Computed values

GGA-PBEsol gives trigonal Ga5AlAs4Sb2 in No. 156 an average volume per atom of 24.7 A^3/atom.
r²SCAN gives tetragonal Mg2CuAlS4 in No. 121 (remark: doubtful) a hole effective mass (harmonic mean over directions) of 1.808 mₑ.